First-principles data

ZrHfLaMgOx glass (Zr:Hf:La:Mg = 36:26:26:12) was studied in r2SCAN+rVV10 (remark: a learned potential made the glass), where its density equals 6.57 g/cm³. amorphous In64Zn22Sn14 oxide was studied in r2SCAN+rVV10 (remark: a learned potential made the glass; this method failed its lab check; its conductivities tend to be low), where its Allen-Feldman thermal conductivity (600 K) equals 0.890 W/(m K). amorphous Al59Si34La7 oxide was studied in hybrid DFT (HSE06) (remark: a learned potential made the glass), where its calculated gap with tail states equals 5.620 eV. Within DFT (r2SCAN), amorphous Cu68N32 (remark: a learned potential made the glass; this method failed its lab check) is found to have a total thermal conductivity (100 K) of 0.959 W/(m K), a total thermal conductivity (150 K) of 1.32 W/(m K), a total thermal conductivity (200 K) of 1.64 W/(m K), a total thermal conductivity (250 K) of 1.95 W/(m K), a total thermal conductivity (400 K) of 2.84 W/(m K) and a total thermal conductivity (500 K) of 3.42 W/(m K). SrSiScOx glass (Sr:Si:Sc = 49:37:14) was studied in a learned potential, where its density equals 3.710 g/cm³, its number density equals 65.956 atoms/nm³ and its mean coordination of the cations equals 5.623. Within r2SCAN+rVV10, Si-La-Al-O-N glass (cation ratio Si:La:Al = 67:23:10, N/(N+O) = 0.29) (remark: a learned potential made the glass) is found to have a density of 3.714 g/cm³, a Young's modulus of 108.498 GPa, a mean coordination of the cations of 4.750, a mean bond length of 1.994 Å and a formation energy of -2.600 eV/atom. B on Zr's site in amorphous ZrO2 was studied in hybrid DFT (HSE06) (remark: this method failed its lab check; a learned potential made the glass; the carrier often lies away from the defect), where its standard deviation over sites of the transition level above valence band (0/-1) equals 0.10 eV. Bi on Ti's site in amorphous TiO2 was studied in hybrid DFT (HSE06) (remark: this method failed its lab check; a learned potential made the glass; the carrier often lies away from the defect), where its standard deviation over sites of the transition level above valence band (-1/-2) equals 0.10 eV. amorphous Ti89Si11 oxide was studied in r2SCAN+rVV10 (remark: a learned potential made the glass; this method failed its lab check; its conductivities tend to be low), where its Allen-Feldman thermal conductivity (100 K) equals 0.495 W/(m K), its Allen-Feldman thermal conductivity (150 K) equals 0.724 W/(m K), its Allen-Feldman thermal conductivity (200 K) equals 0.892 W/(m K), its Allen-Feldman thermal conductivity (250 K) equals 1.01 W/(m K), its Allen-Feldman thermal conductivity (400 K) equals 1.22 W/(m K) and its Allen-Feldman thermal conductivity (500 K) equals 1.28 W/(m K). Si-Al-O-N glass (cation ratio Si:Al = 56:44, N/(N+O) = 0.39) was studied in DFT (r2SCAN) (remark: a learned potential made the glass), where its formation energy equals -2.192 eV/atom. amorphous Si33Te67 was studied in r2SCAN+rVV10 (remark: a learned potential made the glass; this method failed its lab check; its conductivities tend to be low), where its Allen-Feldman thermal conductivity (100 K) equals 0.104 W/(m K), its Allen-Feldman thermal conductivity (150 K) equals 0.110 W/(m K), its Allen-Feldman thermal conductivity (200 K) equals 0.114 W/(m K), its Allen-Feldman thermal conductivity (250 K) equals 0.116 W/(m K), its Allen-Feldman thermal conductivity (400 K) equals 0.119 W/(m K) and its Allen-Feldman thermal conductivity (500 K) equals 0.120 W/(m K). A Sr-for-In substitution in InGaZnO glass (atomic ratio In:Ga:Zn:O = 14.3:14.3:14.3:57.1) was studied in hybrid DFT (HSE06) (remark: this method failed its lab check; a learned potential made the glass), where its standard deviation over sites of the transition level above valence band (0/-1) equals 0.27 eV.